{"compound": "trigonal titanium vanadium aluminum carbide Ti3VAl2C2", "space_group": "P3m1", "method": "r2SCAN meta-GGA", "density of electronic states at ε_F [per eV per atom]": 0.43}
{"compound": "monoclinic LiPu(HF2)2F2", "space_group": "P21/c", "method": "r2SCAN shifted to the HSE06 gap", "static refractive index n(0)": 1.47, "high-frequency dielectric constant": 2.15, "589 nm refractive index": 1.48, "static electronic birefringence": 0.057, "refractive-index anisotropy at 589 nm": 0.058, "V-number": 81}
{"compound": "monoclinic mercury scandium iodide HgScI3", "space_group": "C2/m", "method": "r2SCAN+rVV10", "Hg 5d PDOS per atom integrated over occupied states": 10, "DOS-weighted average of E − E_VBM over occupied Hg 5d states [eV]": -4.41, "Sc 3d PDOS per atom integrated over occupied states": 1.6, "I 5p PDOS per atom integrated over occupied states": 5.3, "DOS-weighted average of E − E_VBM over occupied I 5p states [eV]": -2.21}
{"compound": "tetragonal La2Ni4GeSb3", "space_group": "P-4m2", "method": "r2SCAN meta-GGA", "cell volume per atom [Å3/atom]": 19.4}
{"compound": "tetragonal Mg3Zr intermetallic", "space_group": "P4/nmm", "method": "r2SCAN meta-GGA", "bare intraband plasma frequency ħω_p [eV]": 4.94, "minimum Drude plasma frequency over polarization directions [eV]": 3.66, "lowest plasmon energy ħω_pl [eV]": 12.09, "−ε_1/ε_2 at 633 nm": 1.2, "solar energy absorption of an opaque layer [%]": 22, "visible light transmittance of a 10 nm film [%]": 20}
{"compound": "rhombohedral thallium tin bromide Tl3SnBr6", "space_group": "R-3", "system": "119Sn nuclear gamma resonance (NGR) spectrum", "method": "r2SCAN+rVV10", "⟨δ⟩ relative to CaSnO3 or SnO2 [mm/s]": 2.64}
{"compound": "cubic barium magnesium uranium oxide Ba2MgUO6", "space_group": "Fm-3m", "method": "r2SCAN meta-GGA", "position of the highest-frequency peak in the oxygen NQR spectrum [MHz]": 0.122}
{"compound": "tetragonal WCr4 intermetallic", "space_group": "I4/m", "method": "r2SCAN meta-GGA", "remark": "metallic, and in good metals electrons carry most of the heat", "K/μ": 1.15, "P-wave velocity V_P [km s⁻¹]": 5.58, "sound velocity v_T (shear mode) [km s⁻¹]": 3.54, "average acoustic velocity [km s⁻¹]": 3.89, "Debye temperature [K]": 489, "theoretical minimum κ_L [W/m·K]": 1.3}